Calculated properties

formula & symmetry & functional & result \\
\hline
ZrTiNb14 & Cmmm & r2SCAN & unscreened intraband plasma energy 6.13 eV; minimum unscreened ħω_p over polarizations 5.32 eV; position of the lowest plasmon resonance 10.53 eV; −ε′/ε″ (633 nm) 0.29; opaque-surface solar absorptance α_sol 30 %; daylight transmittance of a 10 nm film 25 % \\
Rh5Ga2P & #55 & r2SCAN & partial DOS of Rh 4d states at E_F per eV and Rh atom 0.82; partial DOS of Ga 4s states at E_F per eV and Ga atom 0.022; partial DOS of Ga 4p states at E_F per eV and Ga atom 0.084; partial DOS of P 3p states at E_F per eV and P atom 0.15 \\
FrLi2Bi & #59 & r2SCAN shifted to the HSE06 gap with spin–orbit coupling & static index of refraction (electronic only) 2.91; high-frequency dielectric constant 8.46; n at 589 nm 3.29; birefringence Δn at long wavelengths 0.058; birefringence Δn at 589 nm 0.380; direct optical absorption onset E_onset at 1 μm⁻¹ 0.55 eV \\
BiCo2GaS6 & #11 & r2SCAN & shear modulus μ 38.1 GPa; elastic modulus 94.8 GPa; Poisson's ratio (μ) 0.24; calculated density 5.24 g/cc; bulk modulus under hydrostatic loading 59.1 GPa; universal elastic anisotropy index 0.84 \\